Formula, System, Theory, Remark, Distance between the calcium solute and its closest copper neighbor [Å], net Bader charge of the Ca solute [e], Voronoi volume VV of solute Ca [Å^3]
Ca at the coincidence interface of Cu(111) with bcc Ta(110), "most stable site, one solute atom per 0.78 nm², matched at 14:10 surface cells, rotated by 10.2°, Ta strained by 3.1% and -2.7%", r²SCAN, "an idealized interface, with no sites tried inside the Ta", 2.65, 1.22, 14.2